Computed values

Sr2C3 [C2/m] was studied in diffusion Monte Carlo on cohesion (with LDA's fixed nodes), where its cohesive energy by diffusion Monte Carlo equals 5.33 eV per atom.

hexagonal Be₇B₂C₃ (101̄0) [P6₃mc] was studied in r²SCAN, where its ionization potential equals 3.6 eV.

Within r2SCAN+rVV10, monoclinic BiVSiO₆ [P2₁/c] is found to have a volume of 14 Å³/atom.

Within r2SCAN+U, rhombohedral NiInO₃ [R3] is found to have a computed band gap of 0.7 eV.

tetragonal Tc₂Al (105) [I4/mmm] was studied in r²SCAN, where its work function equals 4.4 eV.

Within r²SCAN, monoclinic CaSn(CO₃)₂ [P2₁] is found to have a formation energy of -1.9 eV/atom.

Within r²SCAN, monoclinic LaBiO₄ [C2/c] is found to have a volume of 15 Å³/atom.

Within r2SCAN+rVV10, tetragonal RbTlBr₄ (001) [I4₁/a] is found to have an ionization potential of 7.2 eV.

V3NiSb5 [Cmc21] was studied in r2SCAN+rVV10, where its formation energy equals -0.2 eV/atom.

Within G0W0 with the Wannier-Mott model (from r2SCAN), rhombohedral LiInSe₂ [R3̄m] is found to have an energy of the lowest direct exciton by G0W0 and the Bethe-Salpeter equation of 2.21 eV.

Within r²SCAN, triclinic Au₃IrOF₄ [P1] is found to have a volume of 14 Å³/atom.

Within r²SCAN, Ti3CrC4 [Pm-3m] is found to have a largest atomic moment of 1.80 μB, a magnetisation of 0.00 T, a size of the spin polarisation at Fermi level of 0.00 % and a lead of parallel spins over the best other order of -182 meV per magnetic atom.

orthorhombic Sr₃Mo₂Al₃ [Cmcm] was studied in r²SCAN, where its formation energy equals -0.2 eV/atom.

Within r²SCAN, cubic GdCuCr₄S₈ [F4̄3m] is found to have a volume of 19 Å³/atom.

hexagonal FrDy₂AlO₅ [P6̄m2] was studied in r²SCAN (remark: 4f moments left out), where its magnetic moment equals 0.0 μB/atom.

Within r²SCAN, hexagonal Mn₂Co₃NiSi₃ (0001) [P6₃/mcm] is found to have a surface energy of 1.5 J/m2.